Calculated properties

InGaZnO$_4$ quenched into the amorphous state at 3 K ps⁻¹, Zn atom (bonded to 4 O; 3.23 Å from the defect) at interstitial H (charge -1; as H on metal; nearest metals Zn at 1.7 Å, Zn at 1.9 Å, In at 2.2 Å, Ga at 2.7 Å and Ga at 3.1 Å)
functional: r²SCAN
remark: such values missed their lab check; a learned potential made the glass; usually not the lowest form at this charge; includes a lasting rearrangement of the glass
⁶⁷Zn C_Q: -20.1 MHz
quadrupole asymmetry parameter η: 0.68

otherwise clean Si(001)-2×1 at ε∥ = −3.0%, reaction SiH2Cl* → SiHCl* + H* (decomposition of an adsorbed fragment; the group's H moves to a surface Si atom that is two bonds from its site, and its Si atom bonds to a surface Si atom that is two bonds from its site) at the two atoms of one dimer (Si-SiH2Cl and Si-Cl), periodic surface cell, 2.22 nm²
functional: transition-state theory on rev-vdW-DF2//r2SCAN+rVV10
remark: r2SCAN+rVV10 missed its lab check on barriers; a state with two lone dangling bonds may have a lower, spin-polarized form; the saddle may be that of another motion
lg(k/s⁻¹) at 400 °C: 4.8
lg(k/s⁻¹) at 600 °C: 6.6
lg(k/s⁻¹) at 800 °C: 7.6
lg(k/s⁻¹) at 1000 °C: 8.4